Crystal  Functional  Remark  Result
N diffusion in fcc Rh (bulk)  DFT-PBEsol  the same calculation in r2SCAN missed its lab check  migration barrier of the interstitial N 1.40 eV
N GB diffusion in bcc Mo (along the Σ3(112)[1-10] STGB)  RPBE  the same calculation in r2SCAN missed its lab check  nitrogen interstitial migration energy in the [1-10] direction 1.49 eV; nitrogen interstitial migration energy in the [11-1] direction 1.61 eV